When the band of the Si-O stretch of O bonded to Hf and Si (one mode per cell) at the reacting site before the step O-Hf(C5H5)(NMe2)(OH)* + H2O → O-Hf(C5H5)(OH)2* + HNMe2 (earlier: HfCp(NMe2)3 binds at O-H and loses NMe2 as HNMe2, then H2O replaces the grafted group's NMe2 with OH, releasing HNMe2) on OH-terminated α-cristobalite SiO2(101) with 4.9 single Si-OH groups per nm² (1.6 nm² cell) is calculated with r2SCAN+rVV10 (remark: not checked against measurements), the infrared intensity (per cell, field normal to the surface) is 190 km/mol.